DFT results

Li2YAlSeS3 (Pm)
functional: DFT-HSE06
calculated energy gap: 2.19 eV

Pb3Sn3SeS5 (Cm), under biaxial strain of +0.75% in the (100) plane
functional: vdW-DF3-opt1
calculated energy gap: 0.66 eV

Ba2TlTaO6 (Fm-3m), +0.8% uniaxial strain along [001]
functional: r2SCANh
calculated energy gap: 3.76 eV

MgBeGe2As2P2 (C2)
functional: DD-RSH-CAM
calculated energy gap: 1.42 eV

MgCu2ZnGa2 (P-3m1), on the lattice of MgIr2ZnGa2
functional: DFT-r2SCAN
calculated energy gap: 0.00 eV

CaAg2GeS4 (I222)
functional: DFT-PBEsol
remark: doubtful: the gap is so narrow that the bands may be crossed or inverted
calculated energy gap: 0.08 eV

ZnInAsS (R3m)
functional: N12-SX
calculated energy gap: 1.04 eV

Sr3TiSn2O9 (P-3m1)
functional: DFT-HSE06
calculated energy gap: 4.79 eV

KNa2VO4 (I-42m)
functional: DD-PBE0
calculated energy gap: 7.71 eV

SbGaTe3 (P2_1/m)
functional: DD-r2SCANH+SOC
calculated energy gap: 0.58 eV

TiTeSe (Cm)
functional: HSE12+SOC
calculated energy gap: 0.00 eV

Ta2MoN3 (R32), uniaxial [0001] strain of +2%, laterally clamped
functional: HISS
calculated energy gap: 0.00 eV